Crystal; Space group; Case; Theory; Remark; Result
α-Al2O3; R-3c; Y on Al's site next to a vacancy of O, in its lowest form at each charge; r²SCAN; not checked against measurements; "(1+/2+) defect level above the top of the valence band 2.49 eV; shift per unit pressure of the (+2/+1) defect level measured from the valence band edge, E_T − E_V -18 meV/GPa; pressure coefficient of E_C − ε(+2/+1) 68 meV/GPa"
anatase TiO2; I41/amd; N on O's site, net spin 0 μB at charge +1 and 1 μB at charge 0, in a metastable form at charge +1; HSE; "one charge is never the lowest (negative U); a lower electronic state was found; the host itself traps this carrier about as well"; "(0/1+) defect level above the top of the valence band 0.62 eV; (0/1+) defect level below the bottom of the conduction band 3.06 eV"
Al4Sb3As; P-43m; Re on Al's site, an ordered alloy; r2SCAN+rVV10 with HSE06 band edges; "spin-orbit coupling matters here, and is left out; less sure for a partly filled d or f shell"; "(0/1+) defect level above the top of the valence band 0.48 eV; (0/1+) defect level below the bottom of the conduction band 0.94 eV"
cubic Y2O3; Ia-3; Ge on Y's site, on the Y site with 6 O neighbours at a mean 2.28 Å, net spin 0 μB at charge +1 and 1 μB at charge 0; HSE; one charge is never the lowest (negative U); "(0/1+) defect level above the top of the valence band 4.26 eV; (0/1+) defect level below the bottom of the conduction band 1.39 eV"
HfSiO₄ (hafnium silicate); I4₁/amd; fluorine-nitrogen pair (F_O–N_O), most stable configuration of each charge state; r²SCAN; "the pair may not be bound; its two charges lie on unlike sites or axes; not checked against measurements"; "(1+/2+) defect level above the top of the valence band 0.04 eV; shift per unit pressure of the (+2/+1) defect level measured from the valence band edge, E_T − E_V 1 meV/GPa; pressure coefficient of E_C − ε(+2/+1) 23 meV/GPa"
interstitially incorporated Ag in amorphous Ta₂O₅; -; energetically preferred site of each cell, arithmetic mean over cells; r2SCAN+rVV10 on r2SCAN geometries; "not checked against measurements; a learned potential made the glass; charge or spin leaves the guest in some cells; a charge between them is left out, as it didn't stay on the guest"; (1−/1+) defect level above the top of the valence band 3.49 eV
intralayer Re interstitial in free-standing monolayer 2H-MoS₂; -; -; r2SCAN+rVV10; "the same atoms are lower as another defect; such values missed their lab check"; "(0/1+) defect level above the top of the valence band 0.67 eV; (0/1+) defect level below the bottom of the conduction band 1.09 eV; vacuum-referenced (+1/0) charge transition level -5.49 eV; (1−/0) defect level above the top of the valence band 1.72 eV; (1−/0) defect level below the bottom of the conduction band 0.05 eV; vacuum-referenced (0/-1) charge transition level -4.44 eV"
Al₇ScN₈; Cm; arsenic interstitial, chemically ordered alloy; G0W0 from r2SCAN + r2SCAN relaxation energies; "a lower state may be missing; the host's gap may be too narrow; not converged with the cell's size; not checked against measurements"; (1−/0) defect level above the top of the valence band 3.41 eV
wurtzite ZnO; P63mc; P on O's site, net spin 1 μB at charge +2 and 0 μB at charge +1; HSE; one charge is never the lowest (negative U); "(1+/2+) defect level above the top of the valence band 1.13 eV; (1+/2+) defect level below the bottom of the conduction band 1.41 eV"
m-zirconia; -; carbon interstitial, M_tot = 1 μ_B at q = +1, M_tot = 0 μ_B at q = 0; HISS; "one charge is never the lowest (negative U); this method missed its lab check"; "(0/1+) defect level above the top of the valence band 4.29 eV; (0/1+) defect level below the bottom of the conduction band 1.84 eV"
V_S–Zn_Sn defect complex in free-standing 1L 1T-SnS₂; -; -; r2SCAN+rVV10+SOC; "one charge is never the lowest in HSE06 (negative U); such values missed their lab check"; "(0/1+) defect level above the top of the valence band 0.14 eV; (0/1+) defect level below the bottom of the conduction band 1.81 eV; vacuum-referenced (+1/0) charge transition level -6.97 eV"
an extra Ga atom in amorphous ZrO2; -; mean over cells' lowest sites; r2SCAN+rVV10 on r2SCAN geometries; "not checked against measurements; a learned potential made the glass; a charge between them is left out, as it didn't stay on the guest"; (1+/3+) defect level above the top of the valence band 3.06 eV
V_Se–Rh_Pt defect complex in free-standing 1L 1T-PtSe₂; -; -; rev-vdW-DF2; such values missed their lab check; "(0/1+) defect level above the top of the valence band -0.01 eV; (0/1+) defect level below the bottom of the conduction band 1.32 eV; vacuum-referenced (+1/0) charge transition level -5.87 eV; (1−/0) defect level above the top of the valence band 0.85 eV; (1−/0) defect level below the bottom of the conduction band 0.46 eV; vacuum-referenced (0/-1) charge transition level -5.01 eV"
diamond-cubic germanium; -; substitutional strontium; G0W0 from r2SCAN + r2SCAN relaxation energies; "an unsure finite-size correction; not converged with the cell's size; spin-orbit coupling matters here, and is left out; a charge may not be stable; not checked against measurements"; "(1−/0) defect level above the top of the valence band 0.33 eV; (2−/1−) defect level above the top of the valence band 0.43 eV"
interstitially incorporated Co in amorphous Si₄O₅N₂; -; energetically preferred site of each cell, arithmetic mean over cells; DD-PBE0 on r2SCAN geometries; "not checked against measurements; a learned potential made the glass; charge or spin leaves the guest in some cells; an electronic state is unsure"; "(0/1+) defect level above the top of the valence band 4.23 eV; (1−/0) defect level above the top of the valence band 5.07 eV"
zinc blende gallium arsenide; -; beryllium-vacancy pair (Be_Ga–V_Ga), total magnetic moment 3 μB for q = -1 and 2 μB for q = -2, metastable configuration at q = -1; r²SCAN; "the spin is unsure; the pair isn't bound at some charges; this method missed its lab check"; "(2−/1−) defect level above the top of the valence band 0.19 eV; (2−/1−) defect level below the bottom of the conduction band 0.77 eV"
diamond cubic silicon; Fd3̄m; sulfur-antimony pair (S_Si–Sb_Si), M_tot = 0 μ_B at q = +1, M_tot = 1 μ_B at q = 0; DD-r2SCAN; it has rearranged away from the named sites; "(0/1+) defect level above the top of the valence band 1.00 eV; (0/1+) defect level below the bottom of the conduction band 0.14 eV"
cubic SrTiO3; Pm-3m; Au on Ti's site; DD-RSH-CAM; "spin-orbit coupling matters here, and is left out; less sure for a partly filled d or f shell"; "(1−/1+) defect level above the top of the valence band 2.14 eV; (1−/1+) defect level below the bottom of the conduction band 2.12 eV"
galena (lead sulfide); -; indium substitutional on lead; DD-RSH-CAM + a hydrogenic model with r2SCAN's band mass; "spin-orbit coupling matters here, and is left out; this method missed its lab check"; "(0/1+) defect level above the top of the valence band 0.59 eV; (0/1+) defect level below the bottom of the conduction band 0.00 eV"
GaAl3P4; P-43m; C on P's site, an ordered alloy; DD-RSH-CAM + a hydrogenic model with r2SCAN's band mass; this method missed its lab check; "(1−/0) defect level above the top of the valence band 0.12 eV; (1−/0) defect level below the bottom of the conduction band 2.34 eV"
rutile germanium dioxide; P4₂/mnm; nitrogen substitutional on oxygen, M_tot = 1 μ_B at q = 0, M_tot = 0 μ_B at q = -1; DD-r2SCAN; -; "(1−/0) defect level above the top of the valence band 2.99 eV; (1−/0) defect level below the bottom of the conduction band 2.01 eV"
wurtzite gallium nitride; P6₃mc; magnesium-manganese pair (Mg_Ga–Mn_Ga), most stable configuration of each charge state; DD-r2SCAN; not checked against measurements; "(0/1+) defect level above the top of the valence band 1.04 eV; shift per unit pressure of the (+1/0) defect level measured from the valence band edge, E_T − E_V 5 meV/GPa; pressure coefficient of E_C − ε(+1/0) 33 meV/GPa"
hexagonal La2O3; P-3m1; C on O's site, net spin 0 μB at charge +4 and 1 μB at charge +3, in a metastable form at charge +3; DD-r2SCAN; "it has rearranged away from the named sites; one charge is never the lowest (negative U)"; "(3+/4+) defect level above the top of the valence band 3.70 eV; (3+/4+) defect level below the bottom of the conduction band 2.33 eV"
AlSb (aluminum antimonide); F4̄3m; silver substitutional on aluminum; HSE; "spin-orbit coupling matters here, and is left out; may be too deep; less sure for a partly filled d or f shell; a less sure level"; "(1−/0) defect level above the top of the valence band 0.38 eV; (1−/0) defect level below the bottom of the conduction band 1.38 eV"